DFT results

Sr2CdO3 (Imm2), +1.6% biaxial strain in the (001) plane / r²SCAN (remark: without LO-TO splitting) / maximum zone-center phonon frequency (no LO-TO splitting): 465 1/cm
orthorhombic TiTaWMo (Cmm2) / PBEsol (remark: without LO-TO splitting) / maximum zone-center phonon frequency (no LO-TO splitting): 242 1/cm
tetragonal MgSO4 (I-4) / PBEsol / frequency of the lowest Γ-point optical mode (negative values denote imaginary frequencies): 80.59 1/cm
cubic LiTiIrSn (F-43m) / AM05 / electron band mass: 0.87 mₑ
cubic CsRbTe (F-43m) / LDA / cell volume per atom: 50.4 Å3/atom
orthorhombic Ca2MgPAs (Cmc2_1) / PBEsol / bulk modulus B0: 50 GPa
monoclinic Cd6SeS3Te2 (C2) / r²SCAN / formation energy: -0.70 eV atom⁻¹
tetragonal BaPbTi2O6 (P4mm) / LDA / formation energy: -3.13 eV atom⁻¹
cubic HfPdAuGa (F-43m) / MACE-MPA-0 (machine-learned potential) / elastic stiffness c11: 140.3 GPa / elastic stiffness c12: 141.4 GPa / elastic stiffness c44: 33.74 GPa
orthorhombic ordered Ga0.25Sc0.5Al0.25N (Pmmm) / r²SCAN+SOC / hole effective mass (harmonic mean over directions): 0.329 mₑ
tetragonal CaLu2AlO (P4/mmm) / PBEsol / bulk modulus B0: 82 GPa
tetragonal CdGa2O4 (P-42m), -1.2% (001) biaxial strain / PBEsol / cell volume per atom: 13.8 Å3/atom